[ωB97M-V//r2SCAN+rVV10] amorphous Al2O3 surface with an OH density of 7.2 nm⁻², reaction imidazole → N2C3H3* + H* (by N-H scission), 1.11 nm² cell (remark: r2SCAN+rVV10 missed its lab check on barriers; one patch of a glass that a learned potential made; the slab has a lower form): activation barrier (from the adsorbed state) = 1.79 eV, transition-state energy (relative to the separated reactants) = 0.20 eV
[r2SCAN on HSE06 geometries] rutile GeO2 in P42/mnm, N on O's site next to interstitial H, charge +1, spin 1/2, about Cs symmetry, nucleus: Ge with 5 O at 1.87 to 1.89 Å and 1 N at 1.95 Å, 1.95 Å from the atom with the most spin (remark: the isotropic part lacks core polarization): isotropic ⁷³Ge hyperfine coupling a = 13.2 MHz, axial ⁷³Ge hyperfine coupling b (A∥ = a + 2b) = 0.48 MHz
[DFT-PBEsol] polar o-HfO2 with 3.12% of the cations replaced by Mg and 1.56% of the O sites left vacant as compensation, (001) film at -1% biaxial strain, one quasi-random Hf31MgO63 cell, uniform polarization reversal with oxygen crossing the cation planes, through Pbcm (remark: not checked against measurements): switching barrier = 156.2 meV per formula unit, energy of the reversed state relative to the start, with the dopants left in place = -0.1 meV per formula unit, spontaneous polarization (half the charge switched along c) = 66.0 μC/cm²
[r2SCAN on r2SCAN+rVV10 geometries] dried amorphous SiO2 surface with strained, exposed Si and a free OH density of 1.4 nm⁻², Ru atom (bonded to H and 10 C) of intact adsorbed (2,4-dimethylpentadienyl)(ethylcyclopentadienyl)ruthenium, coverage 0.69 per nm² (remark: one small patch, and a learned potential made the glass; the surface is metastable, as it has a lower form): Bader charge of Ru (ground state) = 0.66 e, Bader charge of Ru (with the core hole, counting its charge) = 0.39 e, adsorbate's gain of Bader electrons with the core hole (which overstates the charge transfer) = 0.11
[scalar-relativistic ωB97M-V] an isolated pair of neutral Se and Ba atoms, lowest electronic state found, relative to the separate atoms (remark: not checked against measurements): interaction energy (2.2 Å apart) = -1.665 eV, interaction energy (2.4 Å apart) = -3.250 eV
[rev-vdW-DF2] single Sn_Si defect 0.6 Å beneath the Si-terminated (111) surface of C54-TiSi2, axes a < b < c (remark: the clean surface is partly reconstructed): height of Sn above the clean surface's top atoms = 0.03 Å, displacement of Sn from the lattice site = 0.66 Å, distance from Sn to the nearest Si = 2.65 Å, distance from Sn to the nearest Ti = 2.66 Å, Bader charge of Sn = -0.33 e, largest displacement of a host atom = 0.19 Å
[PBEsol ΔSCF on HSE06 geometries] (110)Si/SiO2 structure, O atom (bonded to 2 Si at 1.62 to 1.63 Å with an angle of 146°; 5.5 Å into the amorphous SiO2 from the interface) in a stack (remark: atoms' shifts narrowly missed their lab check; one small model of the interface): core-level O 1s binding-energy shift (relative to the mean line inside the amorphous SiO2) = 0.14 eV, initial-state part of the O 1s shift (relative to the mean line inside the amorphous SiO2) = 0.16 eV, final-state (screening) part of the O 1s shift (relative to the mean line inside the amorphous SiO2) = -0.02 eV
[r2SCAN-D4//ωB97X-D3(BJ)] gaseous GeOBr2, name: dibromooxogermanium (remark: this method's mean absolute error is over its lab check's limit): vertical ionization energy = 10.35 eV